compound & symmetry & system & functional & remark & result \\
\hline
Zn$_{6}$La$_{2}$Ge$_{3}$ & P$\bar{6}$2m & - & r2SCAN meta-GGA & - & DOS near E$_{F}$ (about ±0.4 eV) 0.151 states/eV per atom \\
Ge$_{3}$Si$_{3}$C$_{2}$ & P3m1 & Al on the Ge site (Al$_\text{Ge}$) (next to 1 Ge and 3 Si), 1/12 substitution & PBE+D3 & - & DOS near E$_{F}$ (about ±0.4 eV) 0.141 states/eV per atom \\
W & Im-3m & Nb substituting for W, 1 in 32 & revPBE & - & DOS near E$_{F}$ (about ±0.4 eV) 0.447 states/eV per atom \\
tetragonal WSi2 & I4/mmm & under -2.4% of biaxial strain in the (001) plane & revPBE & - & DOS near E$_{F}$ (about ±0.4 eV) 0.148 states/eV per atom \\
Co$_{4}$MoNb & F$\bar{4}$3m & Zr on the Nb site (Zr$_\text{Nb}$), 1/4 substitution & vdW-DF-cx & - & DOS near E$_{F}$ (about ±0.4 eV) 1.639 states/eV per atom; total spin magnetic moment of the cell 0.027 μB; maximum site-projected spin moment 0.003 μB \\
Pt2SSe3 & Pm & - & DFT (PBE) & - & DOS near E$_{F}$ (about ±0.4 eV) 0.211 states/eV per atom \\
Rh$_{3}$Hf & Pm$\bar{3}$m & Ti on the Hf site (Ti$_\text{Hf}$), 1/8 substitution & r2SCAN meta-GGA & - & DOS near E$_{F}$ (about ±0.4 eV) 0.845 states/eV per atom \\
MoVS4 & P-3m1 & Al substituting for V, 25% Al & AM05 & - & DOS near E$_{F}$ (about ±0.4 eV) 0.359 states/eV per atom; electron spin polarization in an energy window around E$_{F}$ -2.07 %; total spin magnetic moment of the cell 0.451 μB; maximum site-projected spin moment 0.137 μB \\
Cr$_{2}$CuSe$_{4}$ & I4$_{1}$/amd & Sb on the Cu site (Sb$_\text{Cu}$), 1/4 substitution & BLYP & doubtful: the average over energy may be far from the value at the Fermi level itself, and can even change the other way & DOS near E$_{F}$ (about ±0.4 eV) 0.259 states/eV per atom \\
Nb$_{3}$Ti$_{7}$Si$_{6}$ & P$\bar{6}$2m & - & LAK & - & DOS near E$_{F}$ (about ±0.4 eV) 0.772 states/eV per atom \\
NiPtSi$_{2}$ & Pmn2$_{1}$ & - & DFT-LDA & - & DOS near E$_{F}$ (about ±0.4 eV) 0.298 states/eV per atom \\
Li2AuGe & F-43m & neutral Au-on-Li antisite (next to 4 Ge and 4 Li), 32-atom cell & DFT (PBE) & - & DOS near E$_{F}$ (about ±0.4 eV) 0.243 states/eV per atom \\